ωB97M-V//PBE0-D3(BJ) gives the gas-phase reaction [B(SiH3)3]2 → 2 B(SiH3)3 (remark: not checked against measurements) a Gibbs energy of reaction at 500 K and 1 bar of 121 kJ/mol and a Gibbs energy of reaction at 700 K and 1 bar of 81 kJ/mol.